First-principles data

bare Rh(111), reaction TiCl3* → TiCl2* + Cl* (further dissociation; following TiCl4 → TiCl3* + Cl*; the grafted Ti is bonded to three Rh of the surface), 0.99 nm² cell by r2SCAN+rVV10 (remark: r2SCAN+rVV10's magnetism here may be an artefact) -> Ti-Cl distance at the transition state (a bond that the reaction breaks) 2.74 Å, lower bound on the transition state's imaginary frequency 45 cm-1